Computed values

Q: What does r2SCAN+rVV10 give for an unsupported 8-cation-layer Hf0.5Zr0.5O2 (112) slab cleaved from the tetragonal P42/nmc phase (indexed on a 3.6 × 3.6 × 5.2 Å cell, Hf and Zr in alternate planes, with 1 H2O taken up on each face per 37 Å² cell) (remark: not checked against measurements; it may have no barrier to the lower form; sensitive to the arrangement of H; only metastable)?
A: The separation of cation layers 1 and 2 (layer 1 at the face with the higher vacuum level) is 1.660 angstrom, the separation of cation layers 2 and 3 (layer 1 at the face with the higher vacuum level) is 1.879 angstrom, the separation of cation layers 3 and 4 (layer 1 at the face with the higher vacuum level) is 1.819 angstrom, the separation of cation layers 4 and 5 (layer 1 at the face with the higher vacuum level) is 1.790 angstrom, the separation of cation layers 5 and 6 (layer 1 at the face with the higher vacuum level) is 1.819 angstrom and the separation of cation layers 6 and 7 (layer 1 at the face with the higher vacuum level) is 1.862 angstrom.

Q: What does r2SCAN+rVV10 give for a free-standing ZrO2 slab (parent phase: monoclinic P21/c, orientation: (100), cation layers: 6) (in-plane lattice relaxed, with areas as cut, bare) (remark: not checked against measurements)?
A: The interlayer spacing between cation layers 1 and 2 (numbered from the surface, averaged over both faces) is 2.219 angstrom, the interlayer spacing between cation layers 2 and 3 (numbered from the surface, averaged over both faces) is 2.813 angstrom and the interlayer spacing between cation layers 3 and 4 (numbered from the surface, averaged over both faces) is 2.262 angstrom.

Task: estimate the r2SCAN+rVV10 result for a free-standing (110) film of 8 cation layers cut from polar orthorhombic (Pca21) HfO2 (polar axis c, at -1.5% biaxial strain, bare) (remark: not checked against measurements).
Answer: interlayer spacing between cation layers 1 and 2 (numbered from the surface, averaged over both faces) 1.342 angstrom, interlayer spacing between cation layers 2 and 3 (numbered from the surface, averaged over both faces) 2.201 angstrom, interlayer spacing between cation layers 3 and 4 (numbered from the surface, averaged over both faces) 1.523 angstrom and interlayer spacing between cation layers 4 and 5 (numbered from the surface, averaged over both faces) 2.110 angstrom

Q: What does r2SCAN+rVV10 give for a free-standing (010) nanosheet of β-Ga2O3 (C2/m) containing 9 layers of cations (indexed on a 12.2 × 3.0 × 5.8 Å cell, bare) (remark: not checked against measurements)?
A: The interlayer spacing between cation layers 1 and 2 (numbered from the surface, averaged over both faces) is 1.523 angstrom, the interlayer spacing between cation layers 2 and 3 (numbered from the surface, averaged over both faces) is 1.515 angstrom, the interlayer spacing between cation layers 3 and 4 (numbered from the surface, averaged over both faces) is 1.529 angstrom and the interlayer spacing between cation layers 4 and 5 (numbered from the surface, averaged over both faces) is 1.519 angstrom.